Computed values

Formula  Space group  System  Functional  Remark  Result
Ir<sub>3</sub>Sn<sub>7</sub>  Im-3m  Pt-for-Ir substitution, site fraction 1/12  HSE06  -  electronic DOS in a window of about ±0.4 eV centered on the Fermi energy 0.225 states/eV per atom
BaCaGe<sub>2</sub>Rh<sub>2</sub>  P4mm  neutral Rh antisite on the Ge site (site 1 of 2), simulation box of 24 atoms  optB88-vdW  -  electronic DOS in a window of about ±0.4 eV centered on the Fermi energy 0.561 states/eV per atom
In<sub>3</sub>Te<sub>4</sub>  R-3m  Ti-for-In substitution (site 2 of 2), site fraction 1/12  GAM  doubtful: it includes the strain energy of another functional's geometry  substitutional energy 0.05 eV
Ca<sub>3</sub>In<sub>2</sub>Mg<sub>3</sub>(10-10) surface  P-62m  d<sub>slab</sub> = 13.9 Å  r²SCAN  -  workfunction 3.21 eV